DFT results

Within GGA-PBEsol, SnPb3SSe2Te (No. 47) is found to have a mean Sn–neighbor distance (6 nearest neighbors) of 3.026 Å.

Within GGA-PBE, ZnSnO3 (No. 12) is found to have a mean Sn–neighbor distance (6 nearest neighbors) of 2.128 Å.

Within GGA-PBE, SnGe2SiO8 (No. 47) is found to have a mean Sn–neighbor distance (6 nearest neighbors) of 2.010 Å.

ZrSnO4 (No. 14) was studied in GGA-PBEsol, where its mean Sn–neighbor distance (6 nearest neighbors) equals 2.084 Å and its mean Zr–neighbor distance (6 nearest neighbors) equals 2.127 Å.

Within r²SCAN, SnGeSi6O16 (No. 12) is found to have a mean Sn–neighbor distance (6 nearest neighbors) of 1.988 Å and a mean Ge–neighbor distance (6 nearest neighbors) of 1.893 Å.

Within GGA-PBEsol, Cd2HfSnO6 (Cm) is found to have a mean Sn–neighbor distance (6 nearest neighbors) of 2.106 Å and a mean Hf–neighbor distance (6 nearest neighbors) of 2.113 Å.

Hf2ZrSnS8 (No. 12) was studied in GGA-PBE, where its mean Sn–neighbor distance (6 nearest neighbors) equals 2.607 Å and its mean Zr–neighbor distance (6 nearest neighbors) equals 2.584 Å.

HfSnZr2S8 (No. 10) was studied in PBE+D3(BJ), where its mean Sn–neighbor distance (6 nearest neighbors) equals 2.582 Å.

MgTiSnO5 (No. 36) was studied in LDA, where its mean Sn–neighbor distance (6 nearest neighbors) equals 2.054 Å.

Within GGA-PBE, SnGeSc4Te8 (No. 21) is found to have a mean Sn–neighbor distance (6 nearest neighbors) of 3.076 Å.

Within GGA-PBE, HfSnO4 (No. 12) is found to have a mean Sn–neighbor distance (6 nearest neighbors) of 2.089 Å.

Within GGA-PBEsol, Sb4Sn7Ge (P2) is found to have a mean Sn–neighbor distance (6 nearest neighbors) of 3.055 Å and a mean Ge–neighbor distance (6 nearest neighbors) of 2.949 Å.

SnGe3O8 (No. 3) was studied in GGA-PBEsol, where its mean Sn–neighbor distance (6 nearest neighbors) equals 2.050 Å and its mean Ge–neighbor distance (6 nearest neighbors) equals 1.915 Å.